DFT results

| Formula | Space group | Theory | Average distance from Os to its 4 nearest neighbors [angstrom] |
|---|---|---|---|
| ZrFe2OsB2 | Cmmm | GGA-PBEsol | 2.188 |